Simulation summary

According to r²SCAN50, Sc4NiPt3Sb4 in P-43m (remark: doubtful: it includes the strain energy of another functional's geometry) has an excess enthalpy over a mechanical mixture of F-43m ScPtSb and F-43m ScNiSb of 14.02 meV/atom.